Calculated properties

mBEEF gives Co2 Ni1 Sc4 Zn1 [R-3m] (remark: doubtful: it includes the strain energy of another functional's geometry) a formation energy of -0.37 eV per atom.
PBEsol gives Ga1 Li3 Te4 [I-42m] a formation energy of -0.47 eV per atom.